First-principles data

rhombohedral CrRbTe2 in R3m
functional: r2SCAN meta-GGA
average volume per atom: 31.2 A^3/atom